DFT results

At the MACE-MPA-0 (machine-learned potential) level, Ag6 Au2 In3 Pd1 (P3m1, No. 156) shows a formation energy of -0.1 eV atom⁻¹.
At the PBEsol level, Ni3 Ti2 (Cmcm, No. 63) shows a formation energy of -0.4 eV atom⁻¹.
At the PBEsol level, B4 Mg1 Mn2 W1 (Pmmm, No. 47) (in the unit cell of MgCrMn2B4) shows an incompressibility of 273 GPa.
According to HSE06, Mg6 O2 Os1 S6 (I4/mmm, No. 139) has a computed band gap of 1.9 eV.